Crystal & System & Functional & Remark & Core-level O 1s binding energy (from the vacuum level of the adsorbate-free surface, calibrated to one measured line) [eV] & Core-level O 1s binding-energy shift (relative to the substrate's own line) [eV] \\
\hline
amorphous SiO2 with 4.1 OH per nm² & O atom (in C3H9OSi; bonded to C and Si; accepting an H bond from O) of the adsorbed product of the step O-H* + SiMe3(OMe) → O-SiMe2(OMe)* + CH4, coverage 0.69 per nm² & HSE06 ΔSCF on r2SCAN+rVV10 geometries & its lab check passed, but had no case like this; one small patch, and a learned potential made the glass; the surface is metastable, as it has a lower form; the product may have lower forms & 538.24 & 0.07 \\